DFT results

Within DFT-PBEsol, LaCu2In2 (No. 12) is found to have a mean atomic volume of 21.0 Å^3/atom. YAgTe2 (No. 113) was studied in r2SCAN+rVV10, where its mean atomic volume equals 29.4 Å^3/atom. BaCaMg (No. 139) was studied in DFT-r2SCAN, where its mean atomic volume equals 45.4 Å^3/atom. Ba2PtGe3 (No. 69) was studied in DFT-r2SCAN, where its mean atomic volume equals 27.2 Å^3/atom.